Computed values

crystal, space group, system, theory, result, measured
stannite copper zinc silicon sulfide, -, "+1.6% (110) biaxial strain, out-of-plane dimension fixed", r2SCAN meta-GGA, "theoretical direct gap E_g,dir 1.510 eV", "unstrained Cu2ZnSiS4 (wurtz-stannite, Pmn21): smallest direct gap 3.32 eV (300 K)"
CBrAs, R3m, -, DFT-LDA, average volume per atom 25 Å3/atom, -
Ti3Ru2Mg3, P-62m, at the lattice parameters of Ti3Ru2In3, DFT (PBEsol), electronic density of states near the Fermi level (within about 0.2 eV) 0.892 states/eV per atom, -
Mg2InSbO6, R3, -2% strain applied along the [0001] axis, HSE06 hybrid DFT, a 5.268 Å; cell length c 13.81 Å; crystal density 5.720 g/cm3; mean nearest-neighbour distance 2.008 Å; minimum first-shell distance around In 2.096 Å; longest In bond length in the first coordination shell 2.255 Å, "unstrained Mg2InSbO6 (rhombohedral Mg3TeO6 type, R-3): density 5.43 g/cm³ (X-ray density)"